Computed values

According to PBEsol, a Mo-for-vanadium substitution in KVCl6 in F-43m (1 in every 4 substituted) has a substitution energy of 0.77 eV.

According to r²SCAN+rVV10, a Pb-for-Ga substitution (site 2 of 2) in CaGa4O7 in C2/c (1 in every 8 substituted) has a substitution energy of 3.90 eV.